Calculated properties

rhombohedral ordered Hg0.2Cd0.8Se in R3m, (Cd_Hg + Hg_Cd) defect complex, charge: 0
functional: r2SCAN+rVV10
E_f (close antisite pair): 0.01 eV

α-Al2O3 in R-3c, Y on Al's site next to interstitial O
functional: HSE06
pairing energy (> 0 is attractive) for (Y_Al–O_i)^{••} formed from Y_Al^{•} + O_i^{•}: 0.42 eV
pairing energy (> 0 is attractive) for (Y_Al–O_i)^{•} formed from Y_Al^{×} + O_i^{•}: 0.60 eV
pairing energy (> 0 is attractive) for (Y_Al–O_i)^{×} formed from Y_Al^{×} + O_i^{×}: 0.64 eV

monoclinic C16H14CaN2O4 (11-1) in C2/c, terminated by O (out of COH2), with H, a half-occupied layer of H, CH2 (out of COH2) and C3OH beneath
functional: r2SCAN+rVV10
specific surface energy: 0.19 J m⁻²

monoclinic Ni(VO)2(PO4)2 in P2_1/c
functional: r2SCAN+U
shortest P–O distance: 1.52 Å
shortest V–O distance: 1.66 Å
shortest Ni–O distance: 2.03 Å

polar orthorhombic HfO2 in Pca2_1, La substituting for Hf (La_Hf)
functional: r²SCAN
remark: the host may rearrange around La_Hf(+1); the host may rearrange around La_Hf(+2)
(2+/+) CTL above the VBM: -0.21 eV

tetragonal LaAgOTe in P4/nmm, O-on-Te antisite (O_Te)
functional: HSE06
(0/2−) CTL above the VBM: 0.91 eV
(0/2−) CTL below the CBM: 1.48 eV
(2−/3−) CTL above the VBM: 2.27 eV
(2−/3−) CTL below the CBM: 0.13 eV
(3−/4−) CTL above the VBM: 2.33 eV
(3−/4−) CTL below the CBM: 0.07 eV

HfSiO4 in I41/amd, vacancy of O next to interstitial H
functional: HSE06
remark: the atom fills the vacancy
pairing energy (> 0 is attractive) for (V_O–H_i)^{•} formed from V_O^{×} + H_i^{•}: 2.08 eV

orthorhombic GeTe (100) in Pnma, Ge-terminated, with Te beneath, from the bulk band edges
functional: r2SCAN+rVV10
electron affinity χ: 4.11 eV
experiment: GeTe (R3m): electron affinity = 4.2 eV (2e+20 carriers per cm³, from Al-Al2O3-GeTe junction, tunnelling)

CoV2Se4 in C2/m, (40-1) surface, ending in Co0.5Se0.5 (out of CoSe2) over half a plane of V, half a plane of Se, half a plane of Se, half a plane of V, Co0.5Se1.5 (out of CoSe2) and V
functional: r²SCAN
Co surface-atom displacement along the outward normal, referenced to the slab center: -0.38 Å
Se surface-atom displacement along the outward normal, referenced to the slab center: 0.02 Å

Fe0.5Cr0.5B4 in Pnnm, statistically disordered mixed crystal
functional: r²SCAN
average magnitude of the local Cr spin moment (atomic spheres): 0.39 μB
average magnitude of the local Fe spin moment (atomic spheres): 0.10 μB

SrSi6N8 in Imm2, self-trapped electron
functional: r²SCAN
remark: the carrier may be free
energy gain upon self-trapping: 0.39 eV
trap level below the conduction band edge: 1.19 eV
distortion energy E_dist: 0.80 eV

orthorhombic Er2HfS5 in Pnma, Nb substituting for Hf (Nb_Hf)
functional: DD-RSH-CAM
remark: 4f levels left out
(+/0) CTL above the VBM: 1.18 eV
(+/0) CTL below the CBM: 0.99 eV
(0/−) CTL above the VBM: 1.73 eV
(0/−) CTL below the CBM: 0.44 eV